Computed values

With PET-OMAD-S (machine-learned potential), we obtain for ZrAgZnC2 in I-4m2 (-2.4% biaxial strain in the (001) plane, other dimensions held) a strain energy of 16.97 meV per atom and a half-trace of the in-plane stress tensor (compression negative) of -6.550 GPa. Calculations on RuNiGeSi in Pm with DFT (PBE) yield a mean bond length between the Ru site and its 10 nearest neighbours of 2.651 angstrom. Calculations on WMo2C3 in P-6m2 (+2% uniaxial strain along [1-100]) with DFT (r2SCAN) yield a density of states N(E) averaged over approximately E_F ± 0.2 eV of 0.188 states/eV per atom, a strain energy of 7.569 meV per atom and a uniaxial stress (+ tensile, − compressive) of 11.58 GPa. With DFT (r2SCAN), we obtain for Ba2HfO6Pb in P4/mmm (uniaxial strain ε = +4.5% along [100]) a calculated smallest direct gap of 0.740 eV. With DFT (PBE), we obtain for Pb3CdSeTe3 in Pmmm (-2.4% uniaxial strain along [010]) (remark: doubtful) a strain energy of 6.633 meV per atom. Calculations on Zn7S6Se in Imm2 with Stillinger-Weber (force field) yield a bulk modulus of 80 GPa. With DFT (LDA), we obtain for Hg in P6/mmm (uniaxial strain ε = -1.6% along [0001]) (remark: doubtful) a density of states N(E) averaged over approximately E_F ± 0.2 eV of 0.161 states/eV per atom. Calculations on ordered WS0.25Se1.75 in P3m1 ((0001) biaxial strain, ε_∥ = +2.4%, ε_⊥ = 0) with DFT (PBE) yield a hole effective mass m_h* harmonically averaged over directions of 0.839 m_0. Calculations on ordered In0.75Ga0.25AlO3 in R3 with DFT (PBEsol) yield an electron effective mass of 0.30 m_0. With DFT (PBEsol), we obtain for C2Na5NiS in P4/mmm (at the lattice parameters of Na5NiSO2) an average nearest-neighbor distance ⟨d_NN⟩ of 2.173 angstrom and an average C-site bond length (first coordination sphere) of 1.659 angstrom. Calculations on HfSnTe6Zr in P3m1 with PBE+D3(BJ) yield a V/N of 29.6 Å³/atom. With GFN1-xTB (tight binding), we obtain for beta-N4Si3 (uniaxial strain ε = +1.2% along [1-100]) a hole effective mass m_h* harmonically averaged over directions of 1.721 m_0, a strain energy of 1.191 meV per atom and a uniaxial stress (+ tensile, − compressive) of 2.823 GPa. Calculations on HfCoNiSi2 in I-4m2 (+0.75% biaxial strain in the (100) plane) with DFT (PBE) yield a density of states N(E) averaged over approximately E_F ± 0.2 eV of 0.543 states/eV per atom, a spin polarisation near the Fermi level of 9.73 % and a max. atomic spin moment m_s of 0.550 μB. Calculations on CoSnO3 in R-3 with rigid-ion Morse (force field) (remark: not the ground state) yield a V/N of 11.5 Å³/atom. Calculations on Al in Fm-3m (biaxially strained by +1% in the (001) plane) with MACE-MPA-0 (machine-learned potential) yield a strain energy of 1.072 meV per atom and a half-trace of the in-plane stress tensor (compression negative) of 1.039 GPa. With DFT (PBE), we obtain for CrMoO6 in P4mm a formation energy of -1.69 eV/atom. Calculations on Ba3O9TaTi2 in P4/mmm (biaxially strained by +1% in the (001) plane) with MACE-MPA-0 (machine-learned potential) yield a V/N of 13.8 Å³/atom. Calculations on ordered Mo0.5W0.5S3 in P4mm with DFT (r2SCAN) (remark: doubtful: so small a gap may close between the k-points) yield a calculated electronic band gap of 0.09 eV. Calculations on Na4LiF5 in R-3m (+1% uniaxial strain along [0001], other dimensions held) with DFT (PBEsol) yield a strain energy of 0.310 meV per atom and a uniaxial stress (+ tensile, − compressive) of 0.957 GPa. With DFT (PBE), we obtain for Nb2Se5 in I4/mmm (under an applied pressure of 2 GPa) a V/N of 38.1 Å³/atom. With PET-OMAD-S (machine-learned potential), we obtain for Hg2PbSSe2 in P-3m1 an elastic constant C44 of 17.37 GPa. With bond-order (force field), we obtain for ordered Cd0.5Zn0.5Te in Cm ((001) biaxial strain, ε_∥ = +3%, ε_⊥ = 0) a strain energy of 16.34 meV per atom and a half-trace of the in-plane stress tensor (compression negative) of 2.700 GPa. Calculations on ordered Mg0.5Zn0.5O in Cmmm (Cmmm starting geometry, form 1) with DFT (PBE) yield a bulk modulus of 114 GPa. With DFT (LDA), we obtain for beta-quartz O2Si (biaxially strained by +2.4% in the (0001) plane) (remark: doubtful) a hole effective mass m_h* harmonically averaged over directions of 2.442 m_0.